Computed values

DFT-HSE06 predicts that Ni2Ge in P63/mmc has a density of electronic states g(E) within roughly 0.4 eV on either side of the Fermi level of 0.396 states/eV per atom.

HISS predicts that ordered Ta0.25Nb1.75N in P3m1 has a density of electronic states g(E) within roughly 0.4 eV on either side of the Fermi level of 0.337 states/eV per atom.

DFT-PBEsol predicts that Mn substituting for Si in ordered Sn0.125Ge0.75Si0.125 in Cm (1 in every 4 substituted) has a density of electronic states g(E) within roughly 0.4 eV on either side of the Fermi level of 0.147 states/eV per atom, a spin polarization near E_F of -4.83 %, a total magnetic moment per cell of 3.4 μB and a maximum spin magnetic moment on a single atom of 3.251 μB.

DFT-HSE06 gives ScCuZnAl in F-43m a density of electronic states g(E) within roughly 0.4 eV on either side of the Fermi level of 0.250 states/eV per atom.